Simulation summary

Q: What does rev-vdW-DF2 give for HfZr₂TiSe₈ (P2/m)?
A: The theoretical band gap Eg is 0.00 eV.

Task: estimate the PBE+D3(BJ) result for MoSeTe (R3m).
Answer: softest optical mode frequency at q = 0 (negative if unstable) 139.0 1/cm

Task: estimate the MACE-MPA-0 (machine-learned potential) result for a (112̄0)-oriented α-zirconium surface (d_slab = 8.0 Å).
Answer: specific surface energy 1.64 J m⁻²
In the lab, Zr (α (hcp), P63/mmc) shows a mean surface energy of 1.9 J/m².

Q: What does PBEsol give for Al₂GaAs₃ (Imm2)?
A: The theoretical band gap Eg is 1.35 eV.

Q: What does PBEsol give for a (010)-oriented In₃Al₂As₄Sb surface (Cm) (d_slab = 4.3 Å)?
A: The average nearest-neighbour interatomic distance is 2.510 Å, the separation of the film's two opposite outermost atomic planes is 3.013 Å and the separation of the closest pair of atoms is 2.407 Å.

Task: estimate the HSE06@PBE result for a (0001)-oriented beta-trisilicon tetranitride surface (d_slab = 5.9 Å).
Answer: electron affinity 3.48 eV
Measurements on Si3N4 (amorphous) find an electron affinity of 2.1 eV.

Q: What does PW91 give for a (112̄0)-oriented BaCuP surface (P6₃/mmc) (d_slab = 8.5 Å) (remark: doubtful: it includes the strain energy of another functional's geometry)?
A: The specific surface energy is 0.76 J m⁻².

Q: What does r²SCAN give for Si₄SnGe₃ (P4̄3m)?
A: The formation energy is 0.08 eV/atom.

Q: What does PBE+D3(BJ) give for 2H-carborundum?
A: The theoretical largest spacing between adjacent energy levels near the Fermi level is 2.497 eV and the theoretical ε(lowest unoccupied) − ε(highest occupied) is 2.497 eV.
In experiments on it, the band gap is 3.2 eV (2H).

Q: What does PBEsol give for neutral antisite manganese on the cobalt sublattice (14-fold site) in Mn₂Co₂₁B₆ (Fm3̄m) (29-atom supercell)?
A: The DOS within ~0.4 eV of EF is 1.146 states/eV per atom, the spin polarisation of the electronic states near the Fermi level is -23.86 %, the net μ_spin per cell is 28.01 Bohr magnetons and the max. atomic spin moment ms is 2.336 Bohr magnetons.

Q: What does rSCAN give for a sheet of 3R-MoS2 (R3m) (1 layer)?
A: The harmonic average of the effective mass of holes over crystal directions is 0.558 m_e.

Task: estimate the HSE06@PBE result for a (100)-oriented monoclinic gallium sesquioxide surface (d_slab = 6.1 Å).
Answer: theoretical band gap Eg 3.69 eV
In experiments on bulk Ga2O3 (β, C2/m), the optical gap is 4.7 eV (single crystal, (100) face, UV transmission).

Task: estimate the PBEsol result for CsTlClI (P4mm).
Answer: lattice parameter a 4.832 Å and unit-cell edge length c 7.556 Å

Task: estimate the r²SCAN result for a 2D form of Mo₂S₃Te (remark: doubtful).
Answer: IP 6.21 eV

Task: estimate the SCAN result for a sheet of BN (P-6m2) (2 layers) (remark: doubtful).
Answer: IP 6.11 eV

Q: What does optB88-vdW give for a neutral platinum vacancy (next to 6 Se) in Pt₂SSe₂Te (P3m1) (24-atom cell, μi = μi(pure element))?
A: The ΔEf is 2.71 eV.